Simulation summary

Crystal  Space group  System  Functional  Result  experimental value
In2NAs  R3m  -3% biaxial strain in the (0001) plane, other dimensions held  DFT-PBE  lowest Γ-point phonon frequency excluding acoustic modes (imaginary reported as negative) 47.98 cm^-1  -
SbAlAs2  P3m1  -  PET-OMat-S (machine-learned potential)  elastic constant C11 57.12 GPa; elastic constant C12 72.16 GPa; elastic constant C13 23.42 GPa; elastic constant C33 44.76 GPa; elastic constant C44 21.60 GPa  -
trigonal ordered Hg0.5Zn0.5Te  P3m1  -  Stillinger-Weber (force field)  lowest Γ-point phonon frequency excluding acoustic modes (imaginary reported as negative) 45.26 cm^-1  -
SiGe  I-4m2  -  DFT-PBEsol  DOS within ~0.2 eV of E_F 0.360 states/eV per atom; average band velocity magnitude at E_F 13.33 10⁵ m/s  -
PtPd2NiSi4  Pm  +3% biaxial strain in the (001) plane  DFT (LDA)  DOS within ~0.2 eV of E_F 0.253 states/eV per atom  -
zincite (ZnO)  -  +1.5% shear strain between [11-20] and [0001]  GW (G₀W₀@PBE)  calculated band gap 2.07 eV  unstrained ZnO (wurtzite, P63mc): band gap = 3.2 eV
BiSb3S6  -  atomically thin sheet, on the lattice of BiSb3Se6  DFT-PBEsol  calculated E_g (direct) 1.042 eV  -
monoclinic In3P2As  Cm  -  GFN1-xTB (tight binding)  bulk modulus B_0 62 GPa  -
orthorhombic PbMg2SeTe2  Imm2  +1% uniaxial strain along [010]  HSE06@PBE  calculated E_g (direct) 2.179 eV  -
monoclinic In2Al2NAs3  Pm  -  DFT (LDA)  volume per atom 20.6 Å3/atom  -
GaAl2NP2  I-4m2  on the lattice of InAl2NP2  DFT-HSE06  calculated band gap 1.05 eV  -
tetragonal In3PSb2  I4/mmm  -  PET-OMAD-S (machine-learned potential)  volume per atom 25.2 Å3/atom  -